Calculated properties

bare anatase TiO2(101), C atom (bonded to 3 H and O) of intact adsorbed SiMe3(OMe), coverage 0.86 per nm² by r²SCAN+rVV10 -> bond length d(C-H) 1.09 Å, bond length d(C-O) 1.45 Å, height h above the top non-H atom of the adsorbate-free slab 2.0 Å
the reaction H2* → 2 H* on Rh(111) precovered with 2.5 (MeCp) per nm², 1.57 nm² cell by rev-vdW-DF2 (remark: this method missed its lab check on clean surfaces' barriers; an adsorbed state may be short-lived; only a state on top of the layer, and a chemisorbed one may have been missed; it may split as it lands; no saddle, as the path falls straight to the products) -> energy barrier of the proposed pathway from the adsorbed reactant 0.04 eV
wurtzite gallium mononitride, nitrogen-site arsenic neighboring nitrogen-site arsenic, total magnetization (μB): 1 for q = +1, 0 for q = 0 by HISS (remark: such barriers missed their lab check, and real ones can be far lower) -> classical barrier to electron trapping by the defect in charge state +1, from configuration-coordinate curves 1.00 eV, Marcus barrier height for electron trapping at the defect with charge +1 1.44 eV, hole capture barrier E$_{b}$ (classical, CCD, initial charge state q = 0) 0.49 eV, E$_{b}$ (Marcus), hole capture, q = 0 0.29 eV
alpha-cristobalite SiO$_{2}$ (101) surface, single silanol coverage 4.9 /nm², reaction O-SnCl* + Sb(SiMe3)3 → O-Sn(Sb(SiMe3)2)* + SiMe3Cl (ligand swap with a co-reactant; following O-H* + SnCl2 → O-SnCl* + HCl; the grafted Sn is bonded to one O and one OH of the surface), A = 1.63 nm² per surface cell by rev-vdW-DF2//r²SCAN+rVV10 (remark: not checked against measurements) -> pre-reaction adsorption energy, negative when bound -1.05 eV, reaction energy ΔE, separated reactants → separated products -0.26 eV, reaction energy from separated reactants to adsorbed products, before desorption -0.52 eV, product desorption energy 0.27 eV
H$_{2}$O$_{2}$/HF oxidation of the Ge-Ge bond in Ge(GeH$_{3}$)$_{3}$-GeH$_{3}$, a cluster model of germanium, in water, one-step oxidation by 1 molar preassociated etchant with 3 added explicit waters by ωB97M-V/C-PCM//B3LYP-D4 (remark: this method missed its lab check; probably too high, as this functional overestimates saddles with a long O-O bond) -> transition-state Gibbs free energy relative to separated reactants, formation of 2 Ge-O bonds with Ge-Ge and O-O cleavage and H transfer at 25 °C 174.1 kJ mol⁻¹
orthorhombic tritantalum pentanitride, tantalum-site barium, 4c Wyckoff site, 6 N neighbors, mean distance 2.08 Å by HSE06 hybrid DFT -> (+/3-) thermodynamic transition level above the valence band edge 1.35 eV, (+/3-) thermodynamic transition level below the conduction band edge 0.92 eV
thermal ALD of CuAl on Al/Cu-terminated η2-CuAl(001) (axes b < c < a) from [Cu(iPr-amd)]2, then AlH3(N(CH3)3), doses: 10 Pa for 2 s then 100 Pa for 10 s, with 5 s purges, iPr-amd: N,N'-diisopropylacetamidinate by a mean-field microkinetic model on optB88-vdW//rev-vdW-DF2 (worse than guessing on published processes) (remark: this model missed its lab check; growth from the precursor alone may be false; the precursor already loosens a ligand as it lands; the model has no sink for the precursor's carbon, so any that stays limits growth; the cycles deposit an excess of the co-reactant's metal, off the film's composition; the co-reactant alone keeps depositing its own metal) -> net growth per cycle of aluminum at a deposition temperature of 100 °C 460 atoms/nm², net growth per cycle of copper at a deposition temperature of 100 °C 2.2 atoms/nm²
the reaction SiH2I2* → SiH2I* + I* on Si-terminated Mo3Si(110) precovered with 8.9 Si per nm², 1.35 nm² cell by harmonic transition-state theory on rev-vdW-DF2 (remark: this method missed its lab check on clean surfaces' barriers; DFT didn't follow the whole path) -> log10(k$_{f}$/s⁻¹) at 200 °C 9.3, log10(k$_{f}$/s⁻¹) at 300 °C 9.7, log10(k$_{f}$/s⁻¹) at 400 °C 10.0, log10 of the reverse rate constant in s⁻¹ at 300 °C, per site at unit coverages 0.5, log10 γ at 300 °C, γ = reaction probability per gas-surface collision -1.7